According to r2SCAN meta-GGA, Na2TlCaF8 (Pmmm) has an average volume per atom of 13 Å³/atom.
According to r2SCAN+U, triclinic Cu₂La₂O₅ (P1̄, No. 2) has a mean Bader atomic volume of lanthanum of 17.6 Å3, a mean Bader atomic volume of copper of 9.8 Å3 and a mean Bader atomic volume of oxygen of 12.4 Å3.